Simulation summary

With r2SCAN+rVV10, we obtain for a film of Ti3AlN(110) on Sc4C3(110) (remark: this method failed a lab check: work of separation) a work of separation of 3.49 J/m². Calculations on interstitial O in Ba5Ta4O15 (space group P-3m1) with r2SCAN with HSE06 band edges yield a transition level above valence band (+3/+2) of 0.76 eV. Calculations on Sr5Ge2Bi (space group I4/mcm) with DFT (r2SCAN) yield a calculated least direct gap of 0.45 eV and a calculated band gap with spin-orbit coupling of 0.30 eV. With r2SCAN shifted to the HSE06 gap, we obtain for Li2AgRuF8 (space group Cmmm) a refractive index at 589 nm of 1.98. With DFT (r2SCAN), we obtain for Zr5Pt (space group Cmmm) a field gradient Vzz (Pt) of 14.9 ×10²¹ V/m² and a field gradient's asymmetry (Pt) of 0.77. Calculations on positive charge carriers (holes) in yttrium scandate (space group P63/mmc) with r2SCAN+SOC yield a highest power factor over relaxation time (900 K) of 69 ×10¹⁰ W/(m K² s). With hybrid DFT (HSE06), we obtain for K3Li2HgF8 (space group P-3m1) a sizes of the largest moments within atomic spheres (Hg) of 0.30 μB and a sizes of the largest moments within atomic spheres (F) of 0.10 μB. Calculations on NiIr3Sb12 (space group R-3) with r2SCAN+rVV10 yield a field gradient Vzz (Ir) of -3.73 ×10²¹ V/m² and a field gradient's asymmetry (Ir) of 0.12. With r2SCAN+SOC, we obtain for ordered Ba0.5Ca0.5Fe2O4 (space group P-31m) an orbital moments (spins along c, Fe) of 0.015 μB and an orbital moments (spins along [1 −1 0], Fe) of 0.017 μB. With DFT (r2SCAN), we obtain for Y7Ir3 (space group P63mc) a field gradient Vzz (Ir) of 20.3 ×10²¹ V/m², a field gradient's asymmetry (Ir) of 0.60, a quadrupole coupling size (Ir) of 401 MHz and a highest NQR line (Ir) of 212 MHz. With r2SCAN with HSE06 band edges, we obtain for Mn on Sc's site in zircon-type ScAsO4 (space group I41/amd) (in the growth that favours it most) (remark: further charges may be stable) a formation energy with Fermi level at valence band top (charge +4) of 0.77 eV, a formation energy with Fermi level at valence band top (charge +2) of -0.07 eV, a formation energy with Fermi level at valence band top (charge +1) of -0.22 eV and a formation energy with Fermi level at valence band top (charge 0) of 1.26 eV. Calculations on 197Au Mössbauer spectroscopy of CaYAuZn (space group P4mm) with DFT (r2SCAN) yield a quadrupole splitting (Au) of -1.09 mm/s, a field gradient Vzz (Au) of -10.3 ×10²¹ V/m² and a field gradient's asymmetry (Au) of 0.00.